Calculated properties

HSE gives a Be_Ga-In_Ga pair in gallium mononitride (charge 0, spin 1/2, about C1 symmetry, nucleus: Be with 3 N at 1.68 to 1.72 Å, part of the defect, 2.67 Å from the atom with the most spin) an isotropic ⁹Be hyperfine coupling a of 1.24 MHz, an axial ⁹Be hyperfine coupling b (A∥ = a + 2b) of -0.54 MHz, a quadrupole coupling eQVzz/h of ⁹Be of 2.13 MHz, a field-gradient asymmetry η of 0.01, a net spin on the atom (in its Voronoi cell) of 0.005 electrons and a net s spin on the atom (in its PAW sphere) of -0.001 electrons.
r2SCAN on HSE06 geometries gives a Be_B-Si_B pair in h-boron nitride (at the measured lattice, charge +1, spin 1/2, about C1 symmetry, nucleus: Be with 3 N at 1.55 to 1.58 Å, part of the defect, 1.58 Å from the atom with the most spin) an isotropic ⁹Be hyperfine coupling a of 3.40 MHz, an axial ⁹Be hyperfine coupling b (A∥ = a + 2b) of -0.79 MHz, a quadrupole coupling eQVzz/h of ⁹Be of 2.28 MHz and a net spin on the atom (in its Voronoi cell) of -0.004 electrons.
PBEsol on HSE06 geometries gives Be on Si's site next to S on C's site in 4H-SiC in P63mc (4H polytype, charge +1, spin 1/2, on the hexagonal site of Si and the quasi-cubic site of C, about C1 symmetry, nucleus: Be with 2 C at 1.77 Å and 1 S at 2.09 Å, part of the defect, 2.08 Å from the atom with the most spin) an isotropic ⁹Be hyperfine coupling a of 1.22 MHz, an axial ⁹Be hyperfine coupling b (A∥ = a + 2b) of -1.19 MHz, a quadrupole coupling eQVzz/h of ⁹Be of -1.44 MHz and a net spin on the atom (in its Voronoi cell) of 0.045 electrons.